Calculated properties

With r2SCAN+rVV10 with HSE06 band edges, we obtain for the Sc2Te3 (001)/Xe (110) heterojunction a VBO (film − the substrate) of 3.93 eV and a CBO (film − the substrate) of -2.72 eV. With r2SCAN+rVV10 with HSE06 band edges, we obtain for the Ga2Te5 (100)/CdAs2 (100) heterojunction a VBO (film − the substrate) of -0.256 eV and a CBO (film − the substrate) of 0.330 eV.